Simulation summary

According to DFT (r2SCAN), ZnAg₃Y (space group P2₁/m) has a width of the hyperbolic region of 0.00 eV and a mean imaginary part of the interband dielectric function from 800 to 2500 nm of 63.
According to DFT (r2SCAN), Mg3CoPt12 (space group P4/mmm) has a maximum spin moment within an atomic sphere of 2.35 μ_B.